DD-PBE0 on HSE06 geometries predicts that F on C's site next to a vacancy of Si in 4H-SiC in P63mc (4H polytype, charge +2, spin 3/2, on the hexagonal site of Si and the quasi-cubic site of C, about Cs symmetry, nucleus: C with 3 Si at 1.84 to 1.85 Å, with the most spin, mean of 3 alike) (remark: a state with opposed spins is lower; not HSE06's ground state) has a ¹³C Fermi contact term a of 32.1 MHz, an axial component b of the carbon-13 hyperfine tensor (A∥ = a + 2b) of 21.1 MHz and a spin density integrated over the atom's Voronoi cell of 0.750 electrons.